Nb2CrFe [P4/mmm, no. 123] | r²SCAN | imaginary part of the dielectric constant due to interband transitions at 0.5 eV: 63 | imaginary part of the dielectric constant due to interband transitions at 0.75 eV: 50 | imaginary part of the dielectric constant due to interband transitions at 1 eV: 31 | imaginary part of the dielectric constant due to interband transitions at 1.25 eV: 34 | imaginary part of the dielectric constant due to interband transitions at 1.5 eV: 31 | imaginary part of the dielectric constant due to interband transitions at 2 eV: 29
Ca3In12Ga [P4/mmm, no. 123] | r²SCAN | imaginary part of the dielectric constant due to interband transitions at 0.5 eV: 157 | imaginary part of the dielectric constant due to interband transitions at 0.75 eV: 128 | imaginary part of the dielectric constant due to interband transitions at 1 eV: 81 | imaginary part of the dielectric constant due to interband transitions at 1.25 eV: 53 | imaginary part of the dielectric constant due to interband transitions at 1.5 eV: 34 | imaginary part of the dielectric constant due to interband transitions at 2 eV: 14
Ti6VIr5 [Cmmm, no. 65] | r²SCAN | imaginary part of the dielectric constant due to interband transitions at 0.5 eV: 51 | imaginary part of the dielectric constant due to interband transitions at 0.75 eV: 47 | imaginary part of the dielectric constant due to interband transitions at 1 eV: 43 | imaginary part of the dielectric constant due to interband transitions at 1.25 eV: 39 | imaginary part of the dielectric constant due to interband transitions at 1.5 eV: 36 | imaginary part of the dielectric constant due to interband transitions at 2 eV: 30
La3Rh7Ge2 [R-3m, no. 166] | r²SCAN | imaginary part of the dielectric constant due to interband transitions at 3 eV: 15 | imaginary part of the dielectric constant due to interband transitions at 5 eV: 7.8
SrAg3In3 [Pmmn, no. 59] | r²SCAN | imaginary part of the dielectric constant due to interband transitions at 0.5 eV: 106 | imaginary part of the dielectric constant due to interband transitions at 0.75 eV: 69 | imaginary part of the dielectric constant due to interband transitions at 1 eV: 48 | imaginary part of the dielectric constant due to interband transitions at 1.25 eV: 36 | imaginary part of the dielectric constant due to interband transitions at 1.5 eV: 22 | imaginary part of the dielectric constant due to interband transitions at 2 eV: 14
SrMgIn2 [P4/mmm] | r²SCAN | imaginary part of the dielectric constant due to interband transitions at 3 eV: 11 | imaginary part of the dielectric constant due to interband transitions at 5 eV: 3.1
YPd5Au2 [I4/mmm, no. 139] | r²SCAN | imaginary part of the dielectric constant due to interband transitions at 3 eV: 13 | imaginary part of the dielectric constant due to interband transitions at 5 eV: 7.1
Rh3PtBi4 [P2/m, no. 10] | r²SCAN | imaginary part of the dielectric constant due to interband transitions at 0.5 eV: 54 | imaginary part of the dielectric constant due to interband transitions at 0.75 eV: 43 | imaginary part of the dielectric constant due to interband transitions at 1 eV: 44 | imaginary part of the dielectric constant due to interband transitions at 1.25 eV: 33 | imaginary part of the dielectric constant due to interband transitions at 1.5 eV: 22 | imaginary part of the dielectric constant due to interband transitions at 2 eV: 14
ZrTaSn [P4/nmm, no. 129] | r²SCAN | imaginary part of the dielectric constant due to interband transitions at 3 eV: 17 | imaginary part of the dielectric constant due to interband transitions at 5 eV: 7.5
Ni5InAl4 [P4/mmm, no. 123] | r²SCAN | imaginary part of the dielectric constant due to interband transitions at 3 eV: 9.5 | imaginary part of the dielectric constant due to interband transitions at 5 eV: 9.0
Hf6Si2B [P-62m, no. 189] | r²SCAN | imaginary part of the dielectric constant due to interband transitions at 0.5 eV: 45 | imaginary part of the dielectric constant due to interband transitions at 0.75 eV: 26 | imaginary part of the dielectric constant due to interband transitions at 1 eV: 18 | imaginary part of the dielectric constant due to interband transitions at 1.25 eV: 17 | imaginary part of the dielectric constant due to interband transitions at 1.5 eV: 25 | imaginary part of the dielectric constant due to interband transitions at 2 eV: 29
ScRuGa2 [Fm-3m, no. 225] | r²SCAN | imaginary part of the dielectric constant due to interband transitions at 0.5 eV: 51 | imaginary part of the dielectric constant due to interband transitions at 0.75 eV: 23 | imaginary part of the dielectric constant due to interband transitions at 1 eV: 10 | imaginary part of the dielectric constant due to interband transitions at 1.25 eV: 10 | imaginary part of the dielectric constant due to interband transitions at 1.5 eV: 13 | imaginary part of the dielectric constant due to interband transitions at 2 eV: 16
Pd8P2Te [C2/m] | r²SCAN | imaginary part of the dielectric constant due to interband transitions at 3 eV: 12 | imaginary part of the dielectric constant due to interband transitions at 5 eV: 6.3
La2Cu3Ga4Sn [P-4m2, no. 115] | r²SCAN | imaginary part of the dielectric constant due to interband transitions at 0.5 eV: 57 | imaginary part of the dielectric constant due to interband transitions at 0.75 eV: 32 | imaginary part of the dielectric constant due to interband transitions at 1 eV: 23 | imaginary part of the dielectric constant due to interband transitions at 1.25 eV: 22 | imaginary part of the dielectric constant due to interband transitions at 1.5 eV: 22 | imaginary part of the dielectric constant due to interband transitions at 2 eV: 22
Rh5Ir [C2/m, no. 12] | r²SCAN | imaginary part of the dielectric constant due to interband transitions at 0.5 eV: 125 | imaginary part of the dielectric constant due to interband transitions at 0.75 eV: 72 | imaginary part of the dielectric constant due to interband transitions at 1 eV: 58 | imaginary part of the dielectric constant due to interband transitions at 1.25 eV: 53 | imaginary part of the dielectric constant due to interband transitions at 1.5 eV: 50 | imaginary part of the dielectric constant due to interband transitions at 2 eV: 33
SrLaAgIn [F-43m, no. 216] | r²SCAN | imaginary part of the dielectric constant due to interband transitions at 3 eV: 4.9 | imaginary part of the dielectric constant due to interband transitions at 5 eV: 5.8